wurtzite Al0.67Sc0.33N co-doped with Zn on 2.08% of cation sites and O on 2.08% of anion sites, zero pressure, single Al31Sc16ZnN47O SQS realization, uniform (no nucleation or domain walls) switching through the layered hexagonal structure
functional: HSE06 on r2SCAN+rVV10 geometries
remark: not checked against measurements
ferroelectric switching energy barrier: 79.2 meV per formula unit

polar Pca2₁ HfO2 containing Sc on 6.25% of cation sites together with compensating O-site vacancies on 1.56% of O sites, uniform cation-plane-crossing switching path through Pbcm (oxygen crosses), (111) film, ε_biax = -3%, one quasirandom Hf30Sc2O63 cell
functional: r2SCAN meta-GGA
remark: not checked against measurements
ferroelectric switching energy barrier: 149.5 meV per formula unit
ΔE between final and initial polarization states, E_final − E_initial, with dopants kept on their original sites: 9.3 meV per formula unit
P_s = ΔP/2 along the c axis: 68.6 μC/cm2

wurtzite-structure GaN containing 16.7 at.% strontium and 16.7 at.% tin relative to total cations, stress-free, one Ga32Sr8Sn8N48 SQS, most favourable unconstrained ferroelectric reversal path identified in a cell of 48 f.u.
functional: DFT-LDA
remark: not checked against measurements
ferroelectric switching energy barrier: 68.4 meV per formula unit

cerium-doped ZrO2 in the polar Pca2_1 phase, Ce on 12.5% of cation sites, (001) film under -2% biaxial strain, one quasirandom Zr28Ce4O64 supercell, lowest of the unconstrained polarization-reversal paths found, 32 f.u. reversed
functional: r2SCAN meta-GGA
remark: not checked against measurements
ferroelectric switching energy barrier: 20.6 meV per formula unit

wurtzite GaN with Li on 2.08% of the cation sites and Si on 4.17% of the cation sites, stress-free, one quasi-random Ga45Si2LiN48 cell, uniform polarization reversal through the layered hexagonal structure
functional: HSE06 on r2SCAN+rVV10 geometries
remark: not checked against measurements
ferroelectric switching energy barrier: 471.7 meV per formula unit

Y-doped wurtzite AlN with Y on 8.33% of cation sites, (0001) film under -3% biaxial strain, one quasirandom Al44Y4N48 supercell, lowest of the unconstrained polarization-reversal paths found, 48 f.u. reversed
functional: DFT (PBEsol)
remark: not checked against measurements
ferroelectric switching energy barrier: 76.2 meV per formula unit

polar Pca2₁ ZrO2 containing Pr on 6.25% of cation sites together with compensating O-site vacancies on 1.56% of O sites, stress-free, one Zr30Pr2O63 SQS, most favourable unconstrained ferroelectric reversal path identified in a cell of 32 f.u.
functional: DFT (PBEsol)
remark: not checked against measurements
ferroelectric switching energy barrier: 27.3 meV per formula unit

wurtzite-structure AlN containing 16.7 at.% zinc and 16.7 at.% titanium relative to total cations, biaxially strained (+1%) (0001) film, single Al32Zn8Ti8N48 SQS, coherent polarization reversal through the layered hexagonal phase
functional: DFT-LDA
remark: not checked against measurements
ferroelectric switching energy barrier: 228.5 meV per formula unit
ΔE between final and initial polarization states, E_final − E_initial, with dopants kept on their original sites: -2.6 meV per formula unit
P_s = ΔP/2 along the c axis: 124.2 μC/cm2